Calculated properties

Compound  Space group  System  experiment  Functional  Remark  Result
Ba2 Hf1 O6 Pt1  Fm-3m  -  -  DFT-PBEsol  -  atomic volume 13 Å^3/atom
Co2 Si2 Ta1  I4/mmm  -  -  DFT-PBEsol  -  theoretical energy gap 0.0 eV
Pb2TeCl2  R-3m  -  -  vdW-DF3-opt2  -  elastic constant C13 17.17 GPa; elastic constant C33 22.60 GPa; elastic constant C44 13.40 GPa; Hill-averaged Poisson ratio 0.288
Hf1 N4 Se2 Zr3  Cm  -  -  DFT-HSE06  -  maximum zone-centre phonon frequency ω_max of the modelled cell 686.9 1/cm; E_mix (ref. Hf2N2Se and Zr2N2Se, both P-3m1) 0.224 meV atom⁻¹
silver aluminum sulfide (AgAlS2)  R-3m  -  AgAlS2 (chalcopyrite, I-42d): band gap = 3.13 eV  WC  -  theoretical energy gap 1.5 eV
C4 Pt1 Si4 Sn1  P3m1  biaxial ε_∥ = +1%, (11-20) plane  -  DFT-r2SCAN  -  wavenumber of the lowest-lying optical phonon at the Brillouin zone centre (negative if imaginary) 54.48 1/cm
B2 Hf1 Ru2  I4/mmm  -  -  r²SCAN-L  -  electronic DOS in a window of about ±0.2 eV centered on the Fermi energy 0.619 states/eV per atom
Al1 As3 In4 Sb2  Imm2  -  -  PET-OMat-S (machine-learned potential)  -  atomic volume 31 Å^3/atom
rock-salt silver chloride  -  -  band gap = 3.33 eV (approximate)  DFT-PBEsol  -  theoretical energy gap 0.7 eV
hafnium titanate (HfTiO4)  P2/c  constrained to the HfZrO4 lattice  -  LAK  -  theoretical lowest direct bandgap 3.164 eV
Ag1 Au1 In2  I4mm  -  -  HISS  -  electronic DOS in a window of about ±0.2 eV centered on the Fermi energy 0.271 states/eV per atom; mean magnitude of the group velocity on the Fermi surface 11.60 10⁵ m/s
Cd1 S2 Se1 Sn2  P3m1  -  -  N12  -  atomic volume 24 Å^3/atom
Li2Ag2TiS4  C222  -  -  HSE12s+SOC  -  CBM effective mass 0.75 mₑ
Li1 O4 Rb1 Se1  F-43m  -  -  DFT-HSE06  -  theoretical energy gap 5.9 eV
Cr1 Hf2 N1  R-3m  -  -  HSE03  without LO-TO splitting  highest Γ-point phonon frequency 524 1/cm
Hf1 Se4 Ti1  P21  -  -  SevenNet-0+D3(BJ) (machine-learned potential)  -  atomic volume 21 Å^3/atom
zinc-blende SiGe  F-43m  -  -  DFT-r2SCAN  -  cell length a 5.544 Å; mass per unit volume 3.927 g/cm³; mean nearest-neighbour distance 2.400 Å; shortest bond length from Si to its first coordination sphere 2.400 Å; first-shell Si bond distance (max.) 2.400 Å
As2 Ca1 Ni2 Sc1  P-3m1  constrained to the CaYNi2As2 lattice  -  DFT-r2SCAN  -  ρ_ph(300 K) in the ab plane 17.64 μΩ·cm; dimensionless electron–phonon coupling λ_el-ph 0.285; conduction-electron mean free path at 300 K 7.779 nm
Y2SiMoO8  I-4  -1.2% biaxial strain in the (001) plane  -  DFT-HSE06  -  theoretical lowest direct bandgap 3.911 eV
half-Heusler TiPtGe  -  at 15 GPa  -  DFT-PBEsol  -  atomic volume 16 Å^3/atom
BaMgO2  P4/nmm  -  -  DFT-PBEsol  -  cell length a 3.919 Å; c-axis length 7.733 Å; mass per unit volume 5.414 g/cm³; mean nearest-neighbour distance 2.175 Å; shortest interatomic distance involving Mg 2.029 Å
Al1 Ta2 Ti3 W6  Imm2  -  -  SOGGA  -  atomic volume 16 Å^3/atom
Ba2 Ga1 Pd3  Pmm2  constrained to the Ba2Au3Ga lattice  -  DFT-r2SCAN  -  mean nearest-neighbour distance 2.874 Å; mean bond length between the Pd site and its 3 nearest neighbours 2.786 Å
chalcopyrite silver gallium telluride  -  biaxial ε_∥ = -3%, (110) plane  -  DFT-PBEsol  -  E_strained − E_unstrained 13.69 meV atom⁻¹; average in-plane stress (tensile positive) -2.448 GPa
ZrHfMo  I4mm  -  -  r²SCAN-L  -  theoretical energy gap 0.0 eV
Ni1 Ti2 V1  P4/mmm  -  -  WC  -  electronic DOS in a window of about ±0.2 eV centered on the Fermi energy 1.141 states/eV per atom; mean magnitude of the group velocity on the Fermi surface 2.959 10⁵ m/s
CrNi5  Cmmm  on the lattice of WNi5  -  DFT-PBEsol  -  electronic DOS in a window of about ±0.2 eV centered on the Fermi energy 1.642 states/eV per atom; spin polarization near E_F 27.81 %; largest atomic spin magnetic moment 1.528 μB
Cu2 Fe1 Ni1  I-4m2  -  -  EAM (force field)  -  compression modulus 132 GPa
Ag2 Au1 Zn3  R-3m  -  -  DFT-r2SCAN  -  atomic volume 16 Å^3/atom
TiNiIn5  P4/mmm  -  -  WC  doubtful: it includes the strain energy of another functional's geometry  E_form 0.0 eV/atom
As1 Cu1 Na2 Te4  I-42m  -  -  DFT-PBEsol  -  atomic volume 33 Å^3/atom
Au2 Ge1 S2 Se2 Sr1  C2  -  -  DFT-r2SCAN  -  directionally averaged hole effective mass (harmonic mean) 0.638 mₑ